Calculated properties

dissociation of adsorbed N2H4 into adsorbed NH2NH and H on F-precovered Ir(211) (12.8 F atoms per nm²), A = 1.09 nm² by optB88-vdW//rev-vdW-DF2 (remark: the same calculation in rev-vdW-DF2 missed its lab check on clean surfaces' barriers; any barrier to entering the layer is left out) -> E_TS relative to the gas-phase reactant -1.78 eV
the reaction Mo(PhEt)2* → Mo(PhEt)* + PhEt* on Mo(110) precovered with 9.1 O per nm², 1.75 nm² cell, PhEt: ethylbenzene by RPBE//rev-vdW-DF2 (remark: the path may rise further; any barrier to entering the layer is left out; only an estimate, as no saddle converged) -> E_TS relative to the gas-phase reactant 1.78 eV
Ru(acac)2(CO)2* → Ru(CH3C(O)CHC(CH2)O)(acac)(CO)2* + H* on Ru(0001) with 5.0 CH3 nm⁻² preadsorbed, 1.59 nm² cell, acac: acetylacetonate by RPBE//rev-vdW-DF2 (remark: any barrier to entering the layer is left out) -> E_TS relative to the gas-phase reactant 2.60 eV